formula; method; remark; electronic dielectric constant; static dielectric constant
amorphous Zr0.53La0.23Hf0.12Ti0.12O1.89; r²SCAN+rVV10; a learned potential made the glass; 4.60; 24.9
amorphous Nb0.39La0.37Ti0.24O2.01; r²SCAN+rVV10; a learned potential made the glass; 4.55; 25.9
amorphous Zn0.6Ga0.2W0.2O1.5; r²SCAN+rVV10; a learned potential made the glass; 3.97; 14.9
amorphous Te0.63Si0.29Ga0.08; r²SCAN+rVV10; a learned potential made the glass; 8.50; 11.1
amorphous Al44Ta39Hf17 oxide; r²SCAN+rVV10; a learned potential made the glass; 3.78; 14.4
amorphous aluminum silicon oxynitride (Al0.65Si0.35O0.891N0.523); r²SCAN+rVV10; a learned potential made the glass; 3.24; 9.11
amorphous La57Hf43 oxide; r²SCAN+rVV10; a learned potential made the glass; 4.29; 24.7
amorphous gallium indium zinc oxide (In/(Ga+In+Zn) = 0.32, Zn/(Ga+In+Zn) = 0.27); r²SCAN+rVV10; a learned potential made the glass; 3.96; 14.1
amorphous silicon oxynitride (SiO1.581N0.279); r²SCAN+rVV10; a learned potential made the glass; 2.40; 4.34
amorphous Si81La19 oxide; r²SCAN+rVV10; a learned potential made the glass; 2.53; 6.78
amorphous silicon calcium aluminum oxynitride (Si0.57Ca0.22Al0.21O1.198N0.318); r²SCAN+rVV10; a learned potential made the glass; 2.82; 7.76
amorphous Ge0.32Se0.25Te0.24S0.19; r²SCAN+rVV10; a learned potential made the glass; 8.35; 13.1
amorphous Al0.75Te0.25O1.63; r²SCAN+rVV10; a learned potential made the glass; 3.31; 10.9
amorphous B45Al32P23 oxide; r²SCAN+rVV10; a learned potential made the glass; 2.25; 4.62
amorphous Sn0.56Al0.39In0.05O1.78; r²SCAN+rVV10; a learned potential made the glass; 3.80; 13.1
amorphous In0.85Si0.15Ox; r²SCAN+rVV10; a learned potential made the glass; 4.04; 14.2
amorphous Zn0.78Si0.22Ox; r²SCAN+rVV10; a learned potential made the glass; 3.45; 11.5
amorphous Ta0.54Nb0.36Si0.1O2.45; r²SCAN+rVV10; a learned potential made the glass; 4.12; 18.7
amorphous La60Zr40 oxynitride with 5% N; r²SCAN+rVV10; a learned potential made the glass; 4.50; 25.5
amorphous Zr0.71Ti0.14Al0.09Hf0.06O1.96; r²SCAN+rVV10; a learned potential made the glass; 4.75; 25.2
amorphous tin indium gallium oxide (In/(Sn+In+Ga) = 0.39, Ga/(Sn+In+Ga) = 0.17); r²SCAN+rVV10; a learned potential made the glass; 4.21; 14.5
amorphous zirconium silicon lanthanum oxynitride (Zr0.55Si0.37La0.08O1.401N0.372); r²SCAN+rVV10; a learned potential made the glass; 4.34; 18.2
amorphous Hf0.35Lu0.34Zr0.31O1.83; r²SCAN+rVV10; a learned potential made the glass; 4.30; 19.6
amorphous Ga0.79Ge0.21Ox; r²SCAN+rVV10; a learned potential made the glass; 3.43; 11.6
amorphous Al0.6Zr0.26Mg0.14O1.56; r²SCAN+rVV10; a learned potential made the glass; 3.32; 13.2
amorphous SiO2-Na2O-CaO-MgO-Al2O3 (molar ratio 55:25:11:8:1); r²SCAN+rVV10; "a learned potential made the glass; the cells have voids"; 2.38; 7.32
amorphous S0.58As0.21Ge0.21; r²SCAN+rVV10; a learned potential made the glass; 5.59; 8.63